- monoclinic HfO2 in P21/c, C on O's site next to C on O's site, charge -1, spin 1/2, on the O site with 4 Hf at a mean 2.20 Å and the O site with 3 Hf at a mean 2.08 Å, about C1 symmetry, nucleus: Hf with 5 O at 2.03 to 2.21 Å and 2 C at 2.14 to 2.17 Å, 2.14 Å from the atom with the most spin: DD-PBE0 on HSE06 geometries net unpaired spin inside the atomic Voronoi polyhedron 0.010 electrons
- tetragonal (P42/nmc) ZrO2 with Zn on 3.12% of the cation sites and compensating vacancies on 1.56% of the O sites, clamped to the polar phase's (111) plane at 0% biaxial strain, in its own lowest orientation, one quasi-random Zr31ZnO63 cell: r²SCAN (remark: the same calculation in r2SCAN+rVV10 missed its lab check) mean static relative permittivity at constant strain 52.8, strain-clamped static relative permittivity normal to the film, c axis at about 55° to the normal 51.3, smallest principal static relative permittivity, strain-clamped 18.9, intermediate principal value of the clamped static dielectric tensor 68.6, highest principal static relative permittivity at constant strain 71.0
- MoO2Cl2 adsorbate on Si(110) with a complete Si–H termination layer, adsorbed without dissociation, 0.80/nm²: HSE06-D3//r2SCAN+rVV10 (remark: not checked against measurements; at best metastable, as a reacted form is lower in r2SCAN+rVV10) ΔE_ads (negative means binding) -0.51 eV
- Ru(chd)(CO)3/O3 thermal ALD process for Ru on Ru(0001), doses: 10 Pa for 2 s then 100 Pa for 10 s, with 5 s purges, chd: 1,3-cyclohexadiene: a mean-field microkinetic model on rev-vdW-DF2 (worse than guessing on published processes) (remark: this model missed its lab check; the model has no sink for the precursor's carbon, so any that stays limits growth; by-products leave only because the model's crowding weakens their binding; self-limited growth) net growth per cycle of ruthenium at a deposition temperature of 100 °C 6.6 atoms/nm²
- Be–Y pair (neutral atoms, isolated), state: lowest found, energy reference: free atoms: scalar-relativistic ωB97M-V (remark: not checked against measurements) V(r = 1.4 Å) 8.373 eV, V(r = 1.5 Å) 6.209 eV, V(r = 1.6 Å) 4.716 eV, V(r = 1.8 Å) 2.646 eV, V(r = 2 Å) 1.235 eV, V(r = 2.2 Å) 0.432 eV
- low-density amorphous InGaZnO4 (4.75 g/cm³), In atom (with a share of the trapped electrons; neighbours O at 2.14, 2.19, 2.19 and 2.36 Å; nearest metal Ga at 2.74 Å; 3.66 Å from the defect) at interstitial H (charge -1; as a hydroxyl; nearest metals In at 2.7 Å, In at 2.8 Å, In at 2.8 Å, Ga at 2.8 Å and Ga at 2.9 Å): HSE06 on r2SCAN geometries (remark: such values missed their lab check, which had only other elements; a learned potential made the glass; it may ionize in a larger cell; metals trap two of the electrons, and in HSE06 such forms are almost never as stable as charge +1; includes a lasting rearrangement of the glass) ¹¹⁵In NQCC (C_Q) -211 MHz, electric field gradient asymmetry parameter 0.49
- WO(C2H4)F3* fragmentation step giving WOF3* + C2H4* on an W(110) slab: r2SCAN+rVV10//rev-vdW-DF2 (remark: the same calculation in rev-vdW-DF2 missed its lab check) activation energy from the adsorbed reactant 0.40 eV
- bare NiSi(010), in the setting Pnma, whose b is the shortest axis versus amorphous SiO2 with 4.1 OH per nm², initial uptake of HfCl4 after the inhibitor butanethiol (100 Pa; a full layer wherever it stays), precursor pressure of 10 Pa: transition-state theory on optB88-vdW//r2SCAN+rVV10 (no better than guessing on published processes) (remark: r2SCAN+rVV10 missed its lab check on sticking probabilities; first steps on ideal surfaces, not a film's selectivity; one patch of a glass that a learned potential made; the limits are for a further step that takes 1 s or no time; the slab has a lower form; this approach missed its lab check on selectivity; uptake on NiSi(010) may be too low) lower limit of the base-10 logarithm of the rate of uptake on NiSi(010) relative to that on SiO2 at 150 °C -7.5, lower limit of the base-10 logarithm of the rate of uptake on NiSi(010) relative to that on SiO2 at 250 °C -9.4, lower limit of the base-10 logarithm of the rate of uptake on NiSi(010) relative to that on SiO2 at 350 °C -10.5, upper limit of the common logarithm of the ratio of the uptake rate on the (010) surface of NiSi to that on SiO2 at 150 °C -4.1, upper limit of the common logarithm of the ratio of the uptake rate on the (010) surface of NiSi to that on SiO2 at 250 °C -4.3, upper limit of the common logarithm of the ratio of the uptake rate on the (010) surface of NiSi to that on SiO2 at 350 °C -4.3
- the aqueous reaction HOCl + SiH2(GeH3)2 → HCl + SiH2(GeH3)(OGeH3), undissociated molecules at 1 mol/L in pure water, no explicit solvent: LC-ωPBE-D3(BJ)/SMD//B3LYP-D4 (remark: checked against only a few measurements) ΔG at 25 °C -331.0 kJ/mol
- a-Ga-Zn-O (cation ratio Ga:Zn = 1:2), O atom (bonded to 1 Ga and 2 Zn; to 1 Ga and 3 Zn without the defect; 3.98 Å from the defect) at interstitial H (charge +1; as a hydroxyl; nearest metals Zn at 2.5 Å, Zn at 2.7 Å, Zn at 2.8 Å, Ga at 2.8 Å and Ga at 3.1 Å): r²SCAN (remark: such values missed their lab check; a learned potential made the glass; includes a lasting rearrangement of the glass) ¹⁷O quadrupole coupling constant (C_Q) -3.44 MHz, electric field gradient asymmetry parameter 0.82
- wurtzite GaN with Zn on 12.5% of the cation sites and Si on 12.5% of the cation sites, stress-free, one quasi-random Ga36Zn6Si6N48 cell, uniform polarization reversal through the layered hexagonal structure: HSE06 on r2SCAN+rVV10 geometries (remark: not checked against measurements) polarisation switching barrier 465.3 meV per formula unit
- gaseous RhCp(C2H4)2: PBE0-D3(BJ) shortest Rh–C bond distance between the central atom and a ligand 2.106 Å, longest Rh-C bond length, centre to ligand 2.271 Å, IAO charge on the central Rh 0.76 e, Bader partial charge on the Rh centre 0.51 e